Simulation summary

Formula; Space group; System; Theory; ΔE_sub [eV]
In2GaAlO6; P-6m2; Si substituting for Al, 1 in 4; MACE-MPA-0 (machine-learned potential); 1.3